## hexagonal NaPt3B [P6/mmm]
DFT-PBEsol results
DOS within ~0.2 eV of EF: 0.299 states/eV per atom

## Sn2PbSi [R3m]
DFT-PBEsol results
DOS within ~0.2 eV of EF: 0.160 states/eV per atom
mean Fermi speed: 6.129 10⁵ m/s

## rocksalt ScN, +1% uniaxial strain along [001]
PW91 results
DOS within ~0.2 eV of EF: 0.022 states/eV per atom

## tetragonal Fe2Co3Ni2 [I4mm], +2.4% uniaxial strain along [110]
DFT-PBE results
DOS within ~0.2 eV of EF: 0.983 states/eV per atom
spin polarization P close to the Fermi level: -60.93 %
maximum local spin moment: 2.547 μ_B
energy relative to the unstrained structure: 1.796 meV per atom
stress along the uniaxial loading direction (positive for tension): 2.157 GPa

## Zr2Nb2WC5 [R-3m]
revPBE results
DOS within ~0.2 eV of EF: 0.318 states/eV per atom

## IrRhAl6 [P-6m2], on the lattice of IrRhCu6
DFT-PBEsol results
DOS within ~0.2 eV of EF: 0.243 states/eV per atom

## monoclinic CoPtPd2Si4 [Pm], +3% uniaxial strain along [010]
DFT (r2SCAN) results
DOS within ~0.2 eV of EF: 0.239 states/eV per atom

## tetragonal InPb4Te5 [I4/mmm], -2% uniaxial strain along [100]
DFT-PBE results
remark: doubtful: the k-mesh, or the interpolation on it, may be too coarse
DOS within ~0.2 eV of EF: 0.162 states/eV per atom

## trigonal BiAuNiSn [P3m1]
DFT (LDA) results
DOS within ~0.2 eV of EF: 0.440 states/eV per atom
mean Fermi speed: 7.773 10⁵ m/s

## rock-salt AgF [Fm-3m]
DFT (r2SCAN) results
DOS within ~0.2 eV of EF: 0.506 states/eV per atom
mean Fermi speed: 1.534 10⁵ m/s

## hexagonal LaRu3Si2 [P6/mmm], -2.4% biaxial strain in the (0001) plane
DFT (LDA) results
remark: doubtful
DOS within ~0.2 eV of EF: 0.951 states/eV per atom

## tetragonal Ti2MnCo [P4/mmm]
DFT (r2SCAN) results
DOS within ~0.2 eV of EF: 0.376 states/eV per atom
mean Fermi speed: 2.763 10⁵ m/s

## bct Sn [I4/mmm]
DFT (r2SCAN) results
DOS within ~0.2 eV of EF: 0.496 states/eV per atom
mean Fermi speed: 16.15 10⁵ m/s

## Nb2S3Te, sheet
RPBE results
DOS within ~0.2 eV of EF: 0.883 states/eV per atom

## hexagonal NbMoS4 [P-6m2], +4.5% biaxial strain in the (0001) plane
GFN1-xTB (tight binding) results
DOS within ~0.2 eV of EF: 0.803 states/eV per atom
energy relative to the unstrained structure: 33.79 meV per atom
avg. in-plane stress (+ = tension): 6.444 GPa

## MnFe2Ni3 [P2/m], +3% biaxial strain in the (001) plane
DFT-PBE results
DOS within ~0.2 eV of EF: 0.707 states/eV per atom
spin polarization P close to the Fermi level: -41.83 %
maximum local spin moment: 3.355 μ_B
energy relative to the unstrained structure: 20.75 meV per atom
avg. in-plane stress (+ = tension): 8.793 GPa